| Crystal | Space group | Theory | Result |
|---|---|---|---|
| CdAlSbSe | R3m | r2SCAN+rVV10 | vibrational contribution to the free energy at 50 K 29 meV/atom; vibrational contribution to the free energy at 100 K 23 meV/atom; vibrational contribution to the free energy at 200 K 0.0 meV/atom; vibrational contribution to the free energy at 298 K -34 meV/atom; vibrational contribution to the free energy at 600 K -182 meV/atom; vibrational contribution to the free energy at 1000 K -436 meV/atom |
| HoSF | P4/nmm | DFT-r2SCAN | single-axis rms displacement u_rms (Ho, 298 K) 0.068 Å; single-axis rms displacement u_rms (S, 298 K) 0.072 Å; single-axis rms displacement u_rms (F, 298 K) 0.086 Å |